DFT (r2SCAN) run on LaZnGe [No. 74] finished: ΔEf = -0.68 eV per atom
optB88-vdW run on BaSrSc2Se6 [Cm] finished: ΔEf = -1.70 eV per atom
rVV10 run on CdPSeS2 [C2/m] finished: ΔEf = -0.43 eV per atom
MACE-MPA-0 (machine-learned potential) run on YScIn2N4 [R-3m] finished: ΔEf = -0.75 eV per atom
SOGGA run on AuCuGa4 [No. 123] finished: ΔEf = -0.17 eV per atom
DFT (r2SCAN) run on Ta2WMoP4 [No. 156] finished: ΔEf = -0.73 eV per atom
DFT (r2SCAN) run on Zr2HfGa5 [No. 107] finished: ΔEf = -0.52 eV per atom
PET-OMat-S (machine-learned potential) run on MgCu2Ga2S5 [No. 8] finished: ΔEf = -0.73 eV per atom
r²SCAN+D3(BJ) run on Mg2La2Sb2N [No. 139] finished: ΔEf = -1.20 eV per atom
DFT-PBEsol run on Zr4Rh4AsP3 [No. 215] finished: ΔEf = -1.07 eV per atom
SG4 run on CuZn2Al [Pmmn] finished: ΔEf = -0.06 eV per atom
DFT (r2SCAN) run on Pb2Sn2S3Se [Cm] finished: ΔEf = -0.54 eV per atom